formula; space group; theory; calculated band gap [eV]
Cs2BiSb2; Fmmm; HSE06; 0.44
monoclinic RbCeRhS₃; P2₁/m, #11; r²SCAN+rVV10; 0.00
rhombohedral Li₂RaZn₂Ge₂; R3̄m, #166; HSE06; 0.00
orthorhombic CsCeZnTe₃; Cmcm, #63; HSE06; 2.30
monoclinic Hf₃VS₈; C2/m, #12; HSE06; 0.70
trigonal CaAs₂O₆; P3̄1m, #162; GW (G₀W₀@r²SCAN); 6.66
monoclinic C₁₀H₂₂N₄S₂; P2₁/c, #14; HSE06; 5.92
tetragonal Ga₄SnSb₂Te; I4̄2m, #121; HSE06; 0.79
orthorhombic Cs₂HfTe₃; Cmcm, #63; HSE06; 1.59
rhombohedral La₄BiTe₃; R3̄m, #166; r²SCAN+rVV10; 0.00
Na6FeCl8; Fm-3m; HSE06; 3.96
monoclinic BaPdO₃; C2/m, #12; r2SCAN; 1.09